Computed values

With PBEsol, we obtain for the band of the O-C stretch of CH3 bonded to O (one mode per cell) at the reacting site after the step O-H* + Hf(MeCp)2Me(OMe) → O-Hf(MeCp)Me(OMe)* + MeCpH on α-cristobalite SiO2(101) with 4.9 single silanols per nm² (1.6 nm² cell) (remark: such values missed their lab check in r2SCAN+rVV10; the product may have lower forms) a band position (harmonic approximation) of 1119 1/cm.